the reaction SiH3I* → SiH3* + I* on Si-terminated TaSi2(10-12) / r2SCAN+rVV10//rev-vdW-DF2 (remark: the same calculation in rev-vdW-DF2 missed its lab check; it probably has a faster way to split; the saddle is mainly another motion than the bond's breaking) / intrinsic activation energy of the surface step, from the adsorbed reactant: 0.13 eV / E$_{TS}$ − E(gas-phase reactant): -0.29 eV
TiI₄ on a β-Si₃N₄(0001) substrate with NH₂ and NH areal densities of 6.0 and 6.0 nm⁻², respectively, coverage 0.67 per nm², intact / r2SCAN+rVV10 (remark: a bond of the surface opens) / shortest Ti-N bond length between adsorbate and surface: 1.92 Å / smallest H-acceptor separation among surface-donated N-H···I hydrogen bonds: 2.66 Å / largest-magnitude change in I-Ti bond length on adsorption (signed): 0.221 Å
InGaZnO$_4$ (amorphous), Zn atom (bonded to 4 O; 3.85 Å from the defect) at an O vacancy (charge +2; the missing O was bonded to 1 In, 1 Ga and 1 Zn; nearest metals Ga at 2.1 Å, Zn at 2.1 Å, In at 2.5 Å, Ga at 3.0 Å and Zn at 3.4 Å) / r2SCAN (remark: not checked against measurements; a learned potential made the glass; without the cell's charged background, about 0.2 eV higher per unit of positive charge; with the core hole its sign may differ) / ΔE$_B$(Zn 1s, initial state) with respect to the pristine-film Zn average: -0.05 eV / change in the atom's initial-state Zn 1s binding energy on introducing the defect: 0.03 eV
a-SiO$_2$ surface with OH coverage of 4.1 nm⁻², etch step (*O)2Si(OH)2 + HCOOH(g) → (*O)Si(OCHO)(OH)2 + *OH (HCOOH breaking the Si-O back bond; once the site has reacted with 1 H2O), at the Si that starts bonded to O at 1.61, O at 1.63, O at 1.63 and O at 1.63 Å, whose 1.63 Å bond breaks, 1.45 nm² cell / transition-state theory on HSE06-D3(BJ)//r2SCAN+rVV10 with a CCSD(T) cluster correction (remark: r2SCAN+rVV10 missed its lab check on barriers; one patch of a glass that a learned potential made; one site of one small amorphous model; the surface is metastable, as it has a lower form) / log10 of the forward rate per vacant site (s⁻¹) from the gas at a reactant partial pressure of 1 Torr and 250 °C: -6.4 / log10 of the forward rate per vacant site (s⁻¹) from the gas at a reactant partial pressure of 1 Torr and 600 °C: -3.4 / base-10 logarithm of the first-order rate constant in s⁻¹ for reaction of the adsorbed reactant at 25 °C: -13.1 / base-10 logarithm of the first-order rate constant in s⁻¹ for reaction of the adsorbed reactant at 250 °C: -2.3 / base-10 logarithm of the first-order rate constant in s⁻¹ for reaction of the adsorbed reactant at 600 °C: 3.5